Simulation summary

compound & symmetry & system & method & remark & result \\
\hline
gas-phase insertion Ti(CH3)2Cp2 + SiCl2 → Ti(SiCl2CH3)(CH3)Cp2 & - & - & ωB97X-D3(BJ) & - & Δ$_{r}$S(298 K, 1 bar) -191.0 J/(mol K); ΔZPVE from reactants to products 10.5 kJ mol⁻¹ \\
NbN & Fm-3m & in compression along [110], other stresses relaxed & r²SCAN & in r2SCAN the structure is unstable, or nearly so, even before it's strained & ΔV/V$_{0}$ at a compressive strain of 0.8% -0.2 %; ΔV/V$_{0}$ at a compressive strain of 2% -0.5 %; ΔV/V$_{0}$ at a compressive strain of 4% -1.1 %; ΔV/V$_{0}$ at a compressive strain of 5% -1.3 %; ΔV/V$_{0}$ at a compressive strain of 6% -1.5 %; ΔV/V$_{0}$ at a compressive strain of 6.5% -1.4 % \\
Sb/W(100) (single adatom) & - & - & PBEsol & not checked against measurements & adatom binding energy relative to the free atom (negative = bound) -5.723 eV \\
amorphous In-Ga-Zn oxide (In:Ga:Zn = 3:1:2) & - & O atom (bonded to 1 In, 1 Ga and 1 Zn; 2.86 Å from the defect) at an O vacancy (charge +2; the missing O was bonded to 1 In, 2 Ga and 1 Zn; nearest metals Zn at 2.2 Å, Ga at 2.3 Å, Ga at 2.4 Å, In at 2.5 Å and Zn at 3.4 Å) & r²SCAN & such values missed their lab check; a learned potential made the glass & electric quadrupole coupling constant C_Q of the O-17 nucleus 4.96 MHz; asymmetry parameter of the nuclear quadrupole interaction 0.54 \\
bare Pt(111) & - & surface Pt atom (bonded to 9 Pt, and to N of the adsorbate; 0.2 Å above the adsorbate-free surface's top heavy atom; one of 2 alike) beside the adsorbed product of the step Ti(NMe2)4 → Ti(NMe2)3* + NMe2*, coverage 0.94 per nm² & PBEsol ΔSCF on r2SCAN+rVV10 geometries & its lab check passed, but had no case like this; the program warned about the relaxation's electronic state; the product may have lower forms & Pt 4f7/2 core-level binding energy (CLBE, Fermi-level reference, aligned to one measured peak) 71.17 eV; E$_{B}$(Pt 4f7/2) − E$_{B}$(substrate Pt 4f7/2) 0.10 eV \\
an N vacancy near the interface of amorphous Al2O3 on amorphous Si3N4 & - & 5.2 Å into the amorphous Si3N4 from interface 2, at a site bonded to 3 Si & TASK & one site in one model; the same calculation in HSE06 missed its lab check & spacing of the (q/q−1) and (q+1/q) charge transition levels, U_eff = ε(q/q−1) − ε(q+1/q), at q = +1 2.46 eV; spacing of the (q/q−1) and (q+1/q) charge transition levels, U_eff = ε(q/q−1) − ε(q+1/q), at q = 0 -0.70 eV; spacing of the (q/q−1) and (q+1/q) charge transition levels, U_eff = ε(q/q−1) − ε(q+1/q), at q = -1 1.28 eV \\
4H-silicon carbide & - & H at an interstitial site paired with Be on the Si site, 4H polytype, charge 0, spin 1/2, on the quasi-cubic site of Si, about C1 symmetry, nucleus: Si with 4 C at 1.87 to 1.92 Å, 1.87 Å from the atom with the most spin & HSE06 & - & Voronoi spin population of the atom 0.003 electrons; net s-electron spin within the atom's projector augmented-wave sphere -0.003 electrons; net p-electron spin within the atom's projector augmented-wave sphere -0.001 electrons; N$_{d}$↑ − N$_{d}$↓ in the atom's PAW sphere 0.008 electrons \\
α-cristobalite SiO2(101) with 4.9 single silanols per nm² & - & Zr atom (bonded to 4 O, and to O of the surface) of intact adsorbed Zr(OiPr)4, coverage 0.61 per nm² & r2SCAN on r2SCAN+rVV10 geometries & at best metastable, as a reacted form is lower & Q$_{Bader}$ of Zr (ground state) 2.60 e; QTAIM charge of Zr in the presence of the core hole, including the hole's charge 2.63 e; increase in the adsorbate's Bader electron population with the core hole (an overestimate of the charge transfer) 0.10 \\
alpha-alumina & - & Ru at an interstitial site, charge +1, spin 1/2, about Ci symmetry, nucleus: O with 4 Al at 1.89 to 2.13 Å and 1 Ru at 2.08 Å, 2.08 Å from the atom with the most spin, mean of 4 alike & r2SCAN on HSE06 geometries & in a test radical the isotropic part was over 25% off the all-electron value & ¹⁷O Fermi contact term -5.60 MHz; ¹⁷O anisotropic HFCC A$_{aniso}$ (A∥ = A$_{iso}$ + 2A_aniso) -1.45 MHz \\
amorphous mixed oxide of indium, gallium and zinc in the atomic proportions 4:1:1 & - & O atom (bonded to 4 In at 2.06 to 2.35 Å) (the lower in coupling of 2 such), defect-free quenched configuration #5 & r²SCAN & such values missed their lab check; a learned potential made the glass & electric quadrupole coupling constant C_Q of the O-17 nucleus -3.11 MHz; asymmetry parameter of the nuclear quadrupole interaction 0.65 \\
aqueous SiF$_{3}$-Ge(SiH$_{3}$)$_{3}$ + HF reaction (Si–Ge cleavage, SiGe cluster model) & - & 3 added explicit waters, c(etchant) = 1 mol/L, along the associative path & ωB97M-V/SMD//B3LYP-D4 & this method missed its lab check & E$_{el}$(product complex) − E$_{el}$(separated reactants) -121.8 kJ mol⁻¹ \\
m-hafnium oxide & - & Cu at an interstitial site paired with C on the O site, charge 0, spin 1/2, on the O site with 4 Hf at a mean 2.20 Å, about C1 symmetry, nucleus: O with 4 Hf at 2.11 to 2.27 Å, 2.73 Å from the atom with the most spin & PBEsol on HSE06 geometries & - & ¹⁷O Fermi contact term -7.48 MHz; ¹⁷O anisotropic HFCC A$_{aniso}$ (A∥ = A$_{iso}$ + 2A_aniso) -3.09 MHz; ¹⁷O quadrupole coupling constant 0.65 MHz; Voronoi spin population of the atom 0.021 electrons \\
NH$_{2}$/NH-terminated β-Si$_{3}$N$_{4}$(10$\bar{1}$0) with 4.5 NH$_{2}$ nm⁻² and 4.5 NH nm⁻² & - & C atom (bonded to 3 H and In; C-In 2.21 Å; one of 2 alike) of intact adsorbed InMe3, adsorbate coverage of 0.76 per nm² & r2SCAN+rVV10 & - & length of the C–H bond 1.09 Å; perpendicular height above the outermost heavy atom of the adsorbate-free substrate 1.0 Å \\
one additional O atom incorporated in an amorphous Ru$_{50}$Zr$_{50}$ matrix & - & mean of cells, lowest-energy site at occupancy 0.5, equilibrated with ideal spin-triplet O$_{2}$ gas & RPBE on rescaled r2SCAN geometries & not checked against measurements; a most stable site has a host atom moved to another place, and a lower one may have been missed; a learned potential made the glass & base-10 logarithm of the gas pressure in bar at 25 °C -132.6; base-10 logarithm of the gas pressure in bar at 100 °C -104.1; base-10 logarithm of the gas pressure in bar at 400 °C -53.7 \\
fragmentation Ta(CH$_{3}$OH)(CH$_{3}$O)$_{4}$N(a) → Ta(CH$_{3}$O)$_{4}$N(a) + CH$_{3}$OH(a) on (10$\bar{1}$1)-oriented ε-TaN with nitrogen termination & - & - & harmonic transition-state theory on optB88-vdW//rev-vdW-DF2 & the same calculation in rev-vdW-DF2 missed its lab check on barriers; the barrier may be far too high, as the path may not begin at the reactant's lowest pose & log10(k$_{f}$/s⁻¹) at 200 °C 10.6; log10(k$_{f}$/s⁻¹) at 300 °C 11.2; log10(k$_{f}$/s⁻¹) at 400 °C 11.7; log10(k$_{rev}$/s⁻¹) at 300 °C, per site at unit coverages 0.1 \\
gas-phase ligand exchange Zr(N(CH3)2)4 + AlCl3 → Zr(N(CH3)2)3Cl + Al(N(CH3)2)Cl2 & - & - & ωB97X-D3(BJ) & - & d(Zr-N) for the reacting bond of reactant 1 2.05 Å; Mayer bond order (MBO) of the reactive Zr–N bond in the first reactant 0.90; Hirshfeld stockholder charge of the first reactant's zirconium atom 0.67 e; reacting Al-Cl bond distance in reactant 2 2.07 Å; second-reactant Mayer bond order for the Al–Cl bond that undergoes reaction 1.27; Al Hirshfeld charge (reactant 2) 0.54 e \\
one Br atom on free-standing graphene with a divacancy whose 4 rim atoms are replaced by N and O in turn & - & at the transition state for passing through & HSE06-D3(BJ) on r2SCAN+rVV10 geometries & bonds of the sheet break open & total magnetization 1 μ_B \\
silver at the Σ5 (001) twist grain boundary in face-centered cubic iridium & - & one impurity atom per 0.74 nm² & RPBE & only its sign in r2SCAN was checked against measurements & change in Griffith work of interfacial separation per solute atom (Rice-Wang, negative if embrittling), solute at the energetically preferred site on either fracture surface -1.20 eV \\
rearranged bare monoclinic ZrO$_{2}$(001) after replacement of 2.8 O/nm² with 2 Br each & - & in-plane supercell area: 1.07 nm2 & rev-vdW-DF2//r2SCAN+rVV10 & a rebuilt layer, which a real surface needn't reach & modification-induced vacuum level shift, measured against the potential deep inside the slab 0.21 eV \\
adsorbate-free Ni(111) surface & - & ordered monolayer of the sulfonic acid C6H6O3S (R-SO3H → RSO3* + ½ H2, R = phenyl), 4.81 × 10¹⁴ molecules/cm², 2 per cell & BEEF-vdW on rev-vdW-DF2 geometries & not checked against measurements; uncertain by about 0.2 μB & adsorption-induced change in the spin magnetic moment of the ferromagnetic slab 0.2 μB per molecule \\
rearranged form of bare β-Ga2O3(010), then modified (O replaced by 2 Cl: 0.7 per nm²) & - & recoil ejection of GaCl from the surface, outward-normal kick to the whole GaCl group incl. shared ligands, 3 Ga-O and 1 Cl-Ga bonds to the surface, Ga 0.93 Å below the highest atom, 1.37 nm² cell, 0 K & r²SCAN & not checked against measurements & unrelaxed binding energy of GaCl (cost of removal as a neutral unit, all atoms fixed) 7.67 eV \\
zinc-blende SiGe & F-43m & Au on Si's site, an ordered alloy, charge +1, spin 1, about C1 symmetry, nucleus: Si with 4 Ge at 2.38 to 2.42 Å, 3.98 Å from the atom with the most spin & HSE06 & the ground state is unsure & Voronoi spin population of the atom 0.026 electrons; net s-electron spin within the atom's projector augmented-wave sphere 0.001 electrons; net p-electron spin within the atom's projector augmented-wave sphere 0.010 electrons; N$_{d}$↑ − N$_{d}$↓ in the atom's PAW sphere 0.001 electrons \\
lone W adatom on the Ti-alloyed Ta(110) surface, with Ti in 25% of top-layer sites & - & - & PBEsol & not checked against measurements; the added element's arrangement is assumed & hopping barrier along the easiest diffusion direction 0.851 eV \\
bixbyite indium oxide & - & missing O atom paired with N on the O site, total magnetic moment 0 μB for q = +3 and 1 μB for q = +2, metastable configuration at q = +2 & DD-r2SCAN & one charge is never the lowest (negative U); the pair isn't bound at some charges; the host also self-traps holes; from an extrapolated curve; such barriers missed their lab check, and real ones can be far lower & Marcus hole-capture barrier, q = +2 2.10 eV \\
GeSe (amorphous) & - & reaction Ge-Ge + H2 → Ge-H + H-Ge of one molecule with one Ge-Ge bond, at one representative 2.55 Å bond, attacked Ge coordinated to 2 Se and 2 Ge, leaving Ge coordinated to 3 Se and 1 Ge at 105°, 115° and 132° to that bond & transition-state theory on r2SCAN+rVV10 & not checked against measurements; a learned potential made the glass; other bonds change too; may be several orders of magnitude too high; includes a lasting rearrangement of the glass; a higher saddle may lie on the way; no tunnelling or back reaction & log10(r/s⁻¹) for the per-bond rate r at 25 °C and an equilibrium gas pressure of 1 bar -20.5 \\
N on O's site in amorphous In-Zn oxide (In:Zn = 5:1) & - & at an O site originally bonded to In at 2.05 Å, In at 2.09 Å, In at 2.09 Å & DD-PBE0 & a learned potential made the glass; not checked against measurements, and a related check on crystals missed; a single hole may be bound too weakly; one site in one model; may include the glass's own relaxation; includes a lasting rearrangement of the glass & effective correlation energy U -0.75 eV \\
polar orthorhombic (Pca21) ZrO$_{2}$ with Sr on 3.12% of the cation sites and Mo on 3.12% of the cation sites & - & stress-free, single Zr$_{30}$SrMoO$_{64}$ special quasirandom structure, collective polarization reversal through the nonpolar tetragonal intermediate & r²SCAN & the same calculation in r2SCAN+rVV10 missed its lab check; real films switch at far lower fields & intrinsic coercive field from the maximum slope of the switching path, forward 6.8 MV/cm; intrinsic E$_{c}$ from the steepest slope of the path (backward) 6.3 MV/cm \\
gaseous Ni(acac)2 & - & name: bis(acetylacetonato)nickel & binary-encounter-Bethe (BEB) theory on G0W0 levels//ωB97X-D3(BJ) & not checked against measurements; a ground state's spin is unsure; spin-contaminated & total electron impact ionisation cross-section at 70 eV 35.1 Å²; total electron impact ionisation cross-section at 100 eV 35.2 Å²; total electron impact ionisation cross-section at 200 eV 29.5 Å²; total electron impact ionisation cross-section at 500 eV 18.2 Å²; total electron impact ionisation cross-section at 1000 eV 11.3 Å² \\
amorphous InGaO_x (In/Ga = 1/5) & - & O atom (bonded to 3 Ga; 3.24 Å from the defect) at interstitial H (charge +1; as a hydroxyl; nearest metals Ga at 2.4 Å, Ga at 2.6 Å, Ga at 2.7 Å, In at 2.8 Å and In at 2.9 Å) & r²SCAN & such values missed their lab check; a learned potential made the glass & electric quadrupole coupling constant C_Q of the O-17 nucleus 4.32 MHz; asymmetry parameter of the nuclear quadrupole interaction 0.31 \\
the gas-phase dissociative ionization e⁻ + ReBr5 → ReBr4⁺ + Br + 2 e⁻ & - & - & CCSD(T)//ωB97X-D3(BJ) & not checked against measurements & 0 K thermochemical threshold energy 9.86 eV \\
pristine (110) surface of rutile SnO$_{2}$ & - & ordered monolayer of the phosphonic acid C11H25O3P (R-PO(OH)2 → RPO3H* + H*, R = undecyl, H* on a surface anion) & BEEF-vdW on rev-vdW-DF2 geometries & not checked against measurements; sensitive to the slab's thickness; a small difference, which magnifies errors; at one density or more, a proton has passed between the heads, so the equation gives their average form; at one density or more, protons moved, so the layer isn't quite the equation's product & ΔE per added molecule (2.33 → 3.11 molecules/nm², ΔE < 0 favorable) -2.4 eV \\
F-terminated Ge(111) with one F per top-layer Ge atom & - & etch step (*Ge)2GeF2 + Cl2(g) → (*Ge)GeClF2 + *GeCl (Cl2 breaking the Ge-Ge back bond; once the site has reacted with 1 F2), in-plane supercell area: 1.25 nm2 & rev-vdW-DF2//r2SCAN+rVV10 & r2SCAN+rVV10 missed its lab check on barriers; a lower path may exist; an adsorbed atom starts beneath the surface & energy barrier from the adsorbed state 0.53 eV; apparent activation barrier relative to the separated reactants 0.33 eV; overall activation energy, taken as the largest climb from any state to a later one 0.53 eV \\